an adlayer of NH on Mo/N-terminated β-Mo2N(001) (1.08 nm² cell) was studied in optB88-vdW//rev-vdW-DF2 (remark: not checked against measurements; the surface itself rearranges; at best metastable in rev-vdW-DF2), where its mean reaction energy per adsorbate for forming the adlayer from NH3(g) and H2(g), at 13.0 nm⁻² equals 0.18 eV.